{"compound": "Si(100)-(2×1), with one NH2 and one H on each dimer, and every NH2 on the same side of the row", "system": "recoil ejection of NH2 from the surface, kick along the outward normal to the group NH2 as a whole, which has 1 N-Si bond to the surface and whose N lies 0.61 Å below the highest atom, 1.18 nm² cell at 0 K", "method": "RPBE on r2SCAN geometries", "remark": "the same calculation in r2SCAN missed its lab check on differences between elements' cohesive energies", "energy to remove a neutral NH2 fragment to infinity without any relaxation [eV]": 3.62}